We ran transition-state theory on rev-vdW-DF2//r2SCAN+rVV10 on the reaction O-H* + VOCl3 → O-VCl3(OH)* (addition across a double bond) on hydroxylated α-cristobalite SiO₂(101) with 4.9 single silanols per nm² (surface cell area 1.63 nm²) (remark: not checked against measurements; a lower path may exist) and found that its log10 of the reaction rate per free site in s⁻¹ from the gas at 1 Torr and 100 °C is -8.0, its log10 of the reaction rate per free site in s⁻¹ from the gas at 1 Torr and 200 °C is -6.3, its log10 of the reaction rate per free site in s⁻¹ from the gas at 1 Torr and 300 °C is -5.2, its log10 of the reaction rate per free site in s⁻¹ from the gas at 1 Torr and 400 °C is -4.5, its log10(k/s⁻¹) from the adsorbed state at 100 °C is 0.2 and its log10(k/s⁻¹) from the adsorbed state at 200 °C is 2.6.
When the etch step (*Ge)2GeBr2 + HBr(g) → (*Ge)GeBr3 + *GeH (HBr breaking the Ge-Ge back bond; once the site has reacted with 1 HBr) on Ge(100)-(2×1):Br with one Br per dimer atom (1.28 nm² supercell) is calculated with transition-state theory on RPBE//r2SCAN+rVV10 (remark: r2SCAN+rVV10 missed its lab check on barriers; a higher saddle may lie on the way; includes the strain of a crowded layer), the log10 of the reaction rate per free site in s⁻¹ from the gas phase at 1 Torr and 25 °C is -31.5, the log10 of the reaction rate per free site in s⁻¹ from the gas phase at 1 Torr and 250 °C is -16.9 and the log10 of the reaction rate per free site in s⁻¹ from the gas phase at 1 Torr and 600 °C is -9.0.